Simulation summary

LDA run on cubic AgCuPdGe in F-43m (remark: doubtful: it includes the strain energy of another functional's geometry) finished: ΔHf = -0.08 eV/atom
PBE+D3(BJ) run on Zr2S2SeTe in Pm finished: ΔHf = -1.23 eV/atom
PBEsol run on rock-salt SnSe in Fm-3m finished: ΔHf = -0.45 eV/atom [experiment: SnSe (Pnma): formation enthalpy -88.6 kJ/mol]
vdW-DF-C09 run on trigonal MoWS2Se2 in P3m1 (remark: doubtful: it includes the strain energy of another functional's geometry) finished: ΔHf = -0.86 eV/atom
PBE run on trigonal HfTaNb2N4 in P3m1, ordering with P3m1 symmetry, 10% of pairs unlike finished: ΔHf = -1.20 eV/atom
PBEsol run on orthorhombic ScBN2 in Amm2 finished: ΔHf = -1.19 eV/atom
PBEsol run on tetragonal Ba2ZrSnO6 in P4/mmm finished: ΔHf = -2.90 eV/atom
rev-vdW-DF2 run on Nb2W2Se5Te3 in P3m1 finished: ΔHf = -0.51 eV/atom
PET-OMat-S (machine-learned potential) run on HfNb3N4 in C2/m finished: ΔHf = -1.25 eV/atom
LDA run on V2SeS in C2/m finished: ΔHf = -0.94 eV/atom
PBE+D3 run on rhombohedral AuLuSSe in R3m (remark: doubtful: it includes the strain energy of another functional's geometry) finished: ΔHf = -1.00 eV/atom
PBEsol run on orthorhombic ordered GaTe0.5S0.5 in Fmmm (remark: doubtful: it includes the strain energy of another functional's geometry) finished: ΔHf = -0.37 eV/atom
TPSS run on Ga2CO in R-3m (remark: doubtful: it includes the strain energy of another functional's geometry) finished: ΔHf = -0.27 eV/atom
PBEsol run on monoclinic HfWGe2Si2 in C2 finished: ΔHf = -0.32 eV/atom
PET-MAD-S 1.6 (machine-learned potential) run on orthorhombic TiPdSi2 in Pmc2_1 finished: ΔHf = -0.48 eV/atom
PBE+U run on orthorhombic BeCr2O4 in Pnma finished: ΔHf = -2.60 eV/atom
PBEsol run on monoclinic AlSbP2I2 in P2/m finished: ΔHf = -0.09 eV/atom
LAK run on trigonal TiMo3CN3 in P3m1 (remark: doubtful: it includes the strain energy of another functional's geometry) finished: ΔHf = -0.49 eV/atom
PET-MAD-S 1.6 (machine-learned potential) run on Rb2BrCl in P4/mmm finished: ΔHf = -2.14 eV/atom
PBE run on orthorhombic TaSi5Ge6 in Pmm2 (remark: doubtful: it includes the strain energy of another functional's geometry) finished: ΔHf = 0.28 eV/atom
RPBE+D3 run on trigonal MgCdZnTe3 in P3m1 (remark: doubtful: it includes the strain energy of another functional's geometry) finished: ΔHf = -0.52 eV/atom
PBE run on rhombohedral AgNO3 in R-3c (remark: doubtful: it includes the strain energy of another functional's geometry) finished: ΔHf = 1.37 eV/atom [experiment: AgNO3 (Pbca): formation enthalpy -123.1 kJ/mol (298 K)]
PBE run on cubic perovskite PbZrO3, optimization started from an orthorhombic Pmmm cell finished: ΔHf = -2.44 eV/atom
PET-MAD-S 1.6 (machine-learned potential) run on rhombohedral GePb5C2 in R3m finished: ΔHf = 0.79 eV/atom